tin nickel germanide (SnNi3Ge2) (space group #191)
functional: r2SCAN meta-GGA
remark: without LO-TO splitting
ω_max(Γ): 288 cm-1